zinc blende boron phosphide in F-43m, No. 216, substitutional iron impurity at the boron site (FeB) | DD-RSH-CAM (remark: this method missed its lab check on levels) | zero-phonon transition energy for electron capture by the q = +1 defect: 1.26 eV | reorganization energy for electron capture by the q = +1 defect: 0.06 eV | free-to-bound emission peak (radiative electron capture, initial q = +1): 1.20 eV | photoluminescence linewidth at 300 K for recombination of a conduction-band electron with the defect in charge state +1: 0.13 eV
the reaction NiCl2* + SiI3* → NiCl* + SiClI3* on Ni-terminated δ-Ni2Si(100) (axes b < a < c) | harmonic transition-state theory on RPBE//rev-vdW-DF2 (remark: the path may rise further; only an estimate, as no saddle converged; further bonds break past the saddle) | base-10 logarithm of the per-site forward rate constant in s⁻¹ at 200 °C and unit coverages: -0.7 | base-10 logarithm of the per-site forward rate constant in s⁻¹ at 300 °C and unit coverages: 1.8 | base-10 logarithm of the per-site forward rate constant in s⁻¹ at 400 °C and unit coverages: 3.5 | common logarithm of the rate constant of the back reaction in s⁻¹ per site, at 300 °C and unit coverages: 12.1
one Mo atom on free-standing monolayer h-BN with a single B vacancy, at 4% biaxial tension | r2SCAN+rVV10 (remark: this method missed its lab check) | E_bind at the most favourable binding site, free-atom reference, positive when bound: 9.47 eV | saddle-point energy for passing through, measured from the free-atom limit: -8.38 eV | ΔE at the most stable site vs. bulk Mo: -3.48 eV | transition-state energy of through-layer migration, bulk molybdenum as reference: -2.39 eV | energy of the lowest-energy site referenced to the adatom on the pristine sheet: -9.20 eV | transition-state energy of through-layer migration, adatom on the pristine layer as reference: -8.11 eV
initially clean Cu(111) surface with Cl at a coverage of 6.1 × 10¹⁴ cm⁻², recoil ejection of Cl from the surface, kick along the outward normal to the Cl atom, which has 3 Cl-Cu bonds to the surface and is outermost, 0.66 nm² cell at 0 K | DFT (r2SCAN) (remark: this method missed its lab check on differences between elements' cohesive energies) | unrelaxed removal energy of neutral Cl (all atoms fixed): 3.48 eV
Sc-doped Pbcn HfO2 (6.25 cat.% Sc) with compensating O vacancies on 1.56% of O sites, clamped to the polar phase's (001) plane at -3% biaxial strain, in its own lowest orientation, one quasi-random Hf30Sc2O63 cell | DFT (PBEsol) (remark: not checked against measurements) | smallest pseudocubic lattice constant: 4.867 Å | median of the three pseudocubic lattice parameters: 5.064 Å | long-axis lattice parameter of the pseudocubic cell: 5.784 Å
Si(111) with a single hydrogen atom chemisorbed on each first-layer silicon atom, etch step (*Si)SiBr3 + HCl(g) → *SiH + SiBr3Cl(g) (HCl breaking the last Si-Si back bond), 1.15 nm² cell | r2SCAN+rVV10 (remark: its k-points omit Γ, so the gap may be too wide) | slab HOMO energy vs. vacuum before the reaction step: -5.34 eV | energy of the lowest unoccupied state of the initial slab, referenced to vacuum: -3.91 eV | highest occupied energy level of the slab relative to vacuum after the reaction step and removal of any gaseous product: -5.05 eV
the gas-phase reaction CHCCHO → CHCCO + H | ωB97M(2)//PBE0-D3(BJ) | ΔH_r(T = 298 K): 375.6 kJ mol⁻¹
HfO2 in non-crystalline form, one Ne atom, at one cell's lowest site, centred 2.33 Å from the nearest atom of the undisturbed glass, closest contact Ne to O 2.44 Å, at rest | r2SCAN+rVV10 (remark: a learned potential made the glass; bonds of the glass change; a structure isn't fully relaxed) | harmonic vibrational frequency of the guest's highest mode with the glass atoms frozen: 250 cm^-1 | 2nd highest harmonic eigenfrequency of the guest with the glass immobilised: 190 cm^-1 | 3rd highest harmonic frequency from the guest-only partial Hessian: 140 cm^-1